r2SCAN+rVV10 predicts that a surface Hf atom (bonded to 6 O, and to F of the adsorbate; 1.0 Å below the adsorbate-free surface's top heavy atom; one of 2 alike) beside the adsorbed product of the step MoF6 → MoF5* + F* on bare monoclinic HfO2(-111) (coverage 0.76 per nm²) (remark: the product may have lower forms) has a shortest Hf–O bond of 2.04 Å, a distance from Hf to its farthest bonded O neighbor of 2.37 Å and a substrate–adsorbate bond distance d(Hf–F) of 2.11 Å.